Simulation summary

HSE06 predicts that a stack of monoclinic HfO2(010) between TiN(001) electrodes (interface 2) (remark: one small model of the interface; this method failed its lab check) has an electron barrier from the Fermi level to the oxide's CBM of 1.05 eV.